First-principles data

[ωB97M-V//r2SCAN+rVV10] bulk solid phase of SrF2 in Fm-3m, etch reaction SrF2(s) + pyridine(g) → SrF2(py)(g) (py = pyridine) (remark: only r2SCAN+rVV10 has a lab check's verdict): ΔE_overall per atom removed = 3.67 eV